Cl-covered Si(001)-2×1, reaction H2(g) + Cl* → H* + HCl(g) (exchange with a surface group; the two bonds swap partners) at a surface Ge atom next to Si, surface cell area 2.36 nm² by rev-vdW-DF2//r2SCAN+rVV10 (remark: not checked against measurements; other bonds change too) -> reaction energy ΔE, separated reactants → separated products 0.56 eV, reaction energy to the adsorbed product state, referenced to the separated reactants, before desorption 0.42 eV, E_des (product) 0.15 eV
missing O atom with F added, near the boundary of amorphous SiO₂ on amorphous InGaZnO₄, 5.6 Å into the a-SiO₂ from interface 1 by r2SCAN meta-GGA (remark: one site in one model; shallow levels aren't counted) -> only stable charge state within the gap of amorphous InGaZnO₄ 1 e